We ran RPBE on rescaled r2SCAN geometries on migration of the N interstitial in hexagonal TiB2 (titanium diboride) [P6/mmm, #191] (remark: not checked against measurements; one hop wasn't confirmed by a DFT saddle, so a barrier may be higher; reaching this path from the most stable site may cost more) and found that its Em in the (001) plane (w/o ZPE) is 0.34 eV and its activation energy for migration in the (001) plane including r2SCAN zero-point energy is 0.31 eV.
We ran RPBE on rescaled r2SCAN geometries on migration of the O interstitial in trigonal V2N (divanadium nitride) [P-31m, #162] (remark: not checked against measurements) and found that its Em in the (001) plane (w/o ZPE) is 1.46 eV and its activation energy for migration in the (001) plane including r2SCAN zero-point energy is 1.43 eV.
When migration of the O interstitial in hexagonal Ti3SiC2 (titanium carbosilicide) [P63/mmc, #194] (in its equilibrium configuration O kicks out a host C atom and occupies its site) is calculated with PBEsol on rescaled r2SCAN geometries (remark: not checked against measurements; the lowest interstitial has a host atom off its site, which may take a high barrier to reach; reaching this path from the most stable site may cost more), the Em in the (001) plane (w/o ZPE) is 1.34 eV and the activation energy for migration in the (001) plane including r2SCAN zero-point energy is 1.32 eV.
We ran RPBE on rescaled r2SCAN geometries on P migration by the interstitial mechanism in NbAl3 [I4/mmm] (remark: not checked against measurements) and found that its Em in the (001) plane (w/o ZPE) is 0.59 eV and its activation energy for migration in the (001) plane including r2SCAN zero-point energy is 0.57 eV.
When migration of the N interstitial in hexagonal AlTa2C [P63/mmc, #194] is calculated with r2SCAN+rVV10 on rescaled r2SCAN geometries (remark: not checked against measurements), the Em in the (001) plane (w/o ZPE) is 2.80 eV and the activation energy for migration in the (001) plane including r2SCAN zero-point energy is 2.76 eV.
When migration of the F interstitial in trigonal Nb2N (niobium subnitride) [P-31m, #162] is calculated with r2SCAN (remark: not checked against measurements; one hop wasn't confirmed by a DFT saddle, so a barrier may be higher), the Em in the (001) plane (w/o ZPE) is 0.66 eV and the migration energy Em within the (001) plane including zero-point energy is 0.61 eV.
When B migration by the interstitial mechanism in Ru2Al3 [I4/mmm] is calculated with RPBE on rescaled r2SCAN geometries (remark: not checked against measurements), the Em in the (001) plane (w/o ZPE) is 1.70 eV and the activation energy for migration in the (001) plane including r2SCAN zero-point energy is 1.66 eV.